Computed values

With HSE06+SOC, we obtain for electrons in LaTe2 (space group Pma2) a Seebeck coefficient at 600 K (doping 1e+20 per cm³) of -11 μV/K and a Seebeck coefficient at 600 K (doping 1e+21 per cm³) of -58 μV/K. Calculations on a Bi-on-W antisite defect in Aurivillius-phase Bi₂W₂O₉ (space group Pbcn) (under the most favorable growth conditions for the defect) with r2SCAN with HSE06 band edges yield a formation energy with Fermi level in mid gap of 3.13 eV. Calculations on valence-band holes in barium iodate (Ba(IO₃)₂) (space group C2/c) with HSE06+SOC yield a Seebeck coefficient at 300 K (doping 1e+18 per cm³) of 657 μV/K, a Seebeck coefficient at 300 K (doping 1e+19 per cm³) of 459 μV/K, a Seebeck coefficient at 300 K (doping 1e+20 per cm³) of 263 μV/K and a Seebeck coefficient at 300 K (doping 1e+21 per cm³) of 94 μV/K. With DFT-HSE06, we obtain for interstitial Cu in amorphous WO3 (remark: this method failed its lab check; a learned potential made the glass; the carrier often lies away from the defect) a standard deviation over sites of the transition level above valence band (+3/+2) of 0.43 eV. With DFT-r2SCAN, we obtain for a neutral Al-site vacancy in Heusler ScPd₂Al (space group Fm3̄m) (Al-rich limit) (remark: ends as Pd on Al's site beside a vacancy of Pd) a formation energy of 1.73 eV. With DFT-r2SCAN, we obtain for BaIr4In6 (space group I-42m) a field gradient Vzz (Ir) of 19.4 ×10²¹ V/m² and a field gradient's asymmetry (Ir) of 0.38. Calculations on Cu₂CdSiSe₂S₂ (space group Fmm2) with HSE06+SOC yield a undoped conductivity over relaxation time (a, 900 K) of 7.3e-05 ×10¹⁸ per Ω m s, a undoped conductivity over relaxation time (b, 900 K) of 6e-05 ×10¹⁸ per Ω m s and a undoped conductivity over relaxation time (c, 900 K) of 5.8e-05 ×10¹⁸ per Ω m s. Calculations on MnSeO₄·H₂O (space group C2/c) (300 K) with r2SCAN+U yield a median free path (heat carriers) of 11 nm and a median lifetime (heat carriers) of 5.4 ps. Calculations on the 197Au Mössbauer spectrum of Ba₈RhAg₂Au (space group P2/m) with DFT-r2SCAN yield a quadrupole splitting (Au) of 0.89 mm/s, a field gradient Vzz (Au) of 7.45 ×10²¹ V/m² and a field gradient's asymmetry (Au) of 0.88. With DFT-r2SCAN, we obtain for ordered TaW₀.₇₅Mo₀.₂₅ (space group Pmmm) a width of hyperbolic range of 0.00 eV. With DFT-r2SCAN, we obtain for gold monofluoride (AuF) (space group I4₁/amd) a field gradient Vzz (Au) of -9.19 ×10²¹ V/m², a field gradient's asymmetry (Au) of 0.84, a quadrupole coupling size (Au) of 122 MHz and a highest NQR line (Au) of 67.6 MHz. Calculations on L21 UAu₂In with DFT-PBEsol yield a phonon-limited resistivity at 300 K of 75.0 μΩ cm. With DFT-r2SCAN, we obtain for the 197Au Mössbauer spectrum of V₂Pd₈Au (space group C2/m) a quadrupole splitting (Au) of -0.52 mm/s, a field gradient Vzz (Au) of -4.66 ×10²¹ V/m² and a field gradient's asymmetry (Au) of 0.52. With r2SCAN+SOC, we obtain for KCrP₂S₇ (space group C2) an orbital moments (spins along [1 0 0.77], Cr) of -0.017 μB and an orbital moments (spins along b, Cr) of -0.017 μB. Calculations on negative charge carriers (e⁻) in L-antimony(III) oxide fluoride (space group Pnma) with HSE06+SOC yield a highest power factor over relaxation time (with a coefficient of at least 100 microvolt per K, 600 K) of 27 ×10¹⁰ W/(m K² s). With r2SCAN with HSE06 band edges, we obtain for a native Sc interstitial in yttrium orthoscandate (YScO₃) (space group P6₃cm) a unpaired electrons (charge +1) of 2.